Simulation summary

Within r2SCAN+rVV10, a (100) slab of orthorhombic BeBr2 (beryllium bromide) (Pbcm, #57) is found to have an IP of 6.88 eV.
Within r²SCAN, the (210) surface of ZnMn4O5 (I-4) is found to have an IP of 4.29 eV.